First-principles data

When tetragonal BaAu₂O₄ in I4₁/a, tetragonal is calculated with DFT (r2SCAN), the theoretical density is 9.19 g cm⁻³, the decomposition energy (negative if stable) is -230 meV atom⁻¹ and the cohesive energy of the solid is 4.11 eV/atom. We ran r²SCAN+D4 on triclinic C₈H₈S₃ in P1, triclinic and found that its theoretical density is 1.44 g cm⁻³ and its decomposition energy (negative if stable) is 156 meV atom⁻¹. When Ta4VB5 in Cmcm (no spin) is calculated with DFT-PBE, the theoretical density is 12.56 g cm⁻³, the cohesive energy of the solid is 7.73 eV/atom and the DOS at the Fermi level is 0.26 per eV per atom. When rhombohedral Mg₇Si₃Te in R3m, rhombohedral is calculated with DFT (r2SCAN), the theoretical density is 2.43 g cm⁻³ and the cohesive energy of the solid is 2.82 eV/atom. When tetragonal LiPdS in P4/nmm, tetragonal is calculated with DFT (r2SCAN), the theoretical density is 5.10 g cm⁻³, the cohesive energy of the solid is 3.48 eV/atom and the DOS at the Fermi level is 0.555 per eV per atom. When rhombohedral PbGeTeSe in R3m, rhombohedral is calculated with DFT-PBE, the theoretical density is 6.86 g cm⁻³, the decomposition energy (negative if stable) is 32 meV atom⁻¹ and the cohesive energy of the solid is 3.22 eV/atom. We ran DFT (r2SCAN) on SrB2P2O9 in C2 and found that its theoretical density is 3.24 g cm⁻³, its decomposition energy (negative if stable) is 43 meV atom⁻¹ and its cohesive energy of the solid is 6.00 eV/atom. We ran DFT-PBE on FeCo2Zn in Fm-3m and found that its theoretical density is 8.58 g cm⁻³, its decomposition energy (negative if stable) is 15 meV atom⁻¹, its cohesive energy of the solid is 4.06 eV/atom and its DOS at the Fermi level is 0.88 per eV per atom. We ran r²SCAN+rVV10 on tetragonal BaAg₂As₂ in I4/mmm, tetragonal and found that its theoretical density is 7.23 g cm⁻³, its decomposition energy (negative if stable) is 15 meV atom⁻¹, its cohesive energy of the solid is 3.52 eV/atom and its DOS at the Fermi level is 0.33 per eV per atom. When Cs2Se3 in Cmc21 is calculated with DFT-PBE, the theoretical density is 4.10 g cm⁻³, the decomposition energy (negative if stable) is -28 meV atom⁻¹ and the cohesive energy of the solid is 2.70 eV/atom. We ran r²SCAN+rVV10 on orthorhombic Tl₂PtS₂ in Pnma, orthorhombic and found that its theoretical density is 9.26 g cm⁻³ and its cohesive energy of the solid is 3.83 eV/atom. We ran r²SCAN+U on WF3 in R32 and found that its theoretical density is 6.81 g cm⁻³ and its decomposition energy (negative if stable) is 92 meV atom⁻¹. We ran DFT (r2SCAN) on Ti2SnB in R-3m and found that its theoretical density is 6.17 g cm⁻³, its decomposition energy (negative if stable) is 137 meV atom⁻¹, its cohesive energy of the solid is 5.25 eV/atom and its DOS at the Fermi level is 0.48 per eV per atom. When orthorhombic CH₂B₂O₂ in I2₁2₁2₁, orthorhombic is calculated with DFT-PBE, the theoretical density is 1.29 g cm⁻³, the decomposition energy (negative if stable) is 38 meV atom⁻¹ and the cohesive energy of the solid is 5.65 eV/atom. We ran r²SCAN+rVV10 on rhombohedral Si₂O₃Br₂ in R3, rhombohedral and found that its theoretical density is 3.05 g cm⁻³, its decomposition energy (negative if stable) is 37 meV atom⁻¹ and its cohesive energy of the solid is 5.26 eV/atom. When hexagonal NbCoP in P6₃/mmc, hexagonal is calculated with DFT (r2SCAN), the theoretical density is 7.58 g cm⁻³, the decomposition energy (negative if stable) is 215 meV atom⁻¹, the cohesive energy of the solid is 5.51 eV/atom and the DOS at the Fermi level is 0.76 per eV per atom. When triclinic S₂O₃Cl₄ in P1, triclinic is calculated with r²SCAN+D4, the theoretical density is 2.18 g cm⁻³. When monoclinic ScAlB₂O₆ in C2/c, monoclinic is calculated with DFT (r2SCAN), the theoretical density is 3.90 g cm⁻³, the decomposition energy (negative if stable) is 4 meV atom⁻¹ and the cohesive energy of the solid is 6.82 eV/atom. We ran r²SCAN+rVV10 on rhombohedral Rb₂Ac₃AsS₄ in R-3m, rhombohedral and found that its theoretical density is 5.36 g cm⁻³, its decomposition energy (negative if stable) is 8 meV atom⁻¹ and its cohesive energy of the solid is 4.95 eV/atom. We ran DFT (r2SCAN) on orthorhombic CrSbO₃ in Pnma, orthorhombic and found that its theoretical density is 6.49 g cm⁻³, its decomposition energy (negative if stable) is 204 meV atom⁻¹ and its cohesive energy of the solid is 4.63 eV/atom. We ran r²SCAN+rVV10 on monoclinic CdVAsO₆ in Cm, monoclinic and found that its theoretical density is 5.21 g cm⁻³, its decomposition energy (negative if stable) is 84 meV atom⁻¹ and its cohesive energy of the solid is 4.76 eV/atom. We ran DFT (r2SCAN) on tetragonal Cr₂VO₆ in P4₂/mnm, tetragonal and found that its theoretical density is 4.84 g cm⁻³, its decomposition energy (negative if stable) is 34 meV atom⁻¹, its cohesive energy of the solid is 5.55 eV/atom and its DOS at the Fermi level is 0.16 per eV per atom. When monoclinic NaBaVO₄ in P2₁/c, monoclinic is calculated with r²SCAN+U, the theoretical density is 4.02 g cm⁻³ and the decomposition energy (negative if stable) is 18 meV atom⁻¹. We ran DFT-PBE on cubic AlAcO₃ in Pm-3m, cubic and found that its theoretical density is 8.54 g cm⁻³, its decomposition energy (negative if stable) is 26 meV atom⁻¹ and its cohesive energy of the solid is 6.54 eV/atom.